Simulation summary

Calculations on the (10-10) surface plane of Ba2CuZn [P6_3/mmc, #194] (3.9 Å film) with HSE06 (remark: doubtful: it includes the strain energy of another functional's geometry) yield a specific surface energy of 0.56 J/m².

With HISS, we obtain for the (010) surface of TlCdBr3 [Pnma] (6.1 Å film) an IP of 7.68 eV.

With PBEsol, we obtain for PbAlO3 [Pm-3m, #221] an incompressibility of 156 GPa.

With HISS, we obtain for CsErS2 [R-3m, #166] a max. atomic spin moment ms of 2.995 Bohr magnetons.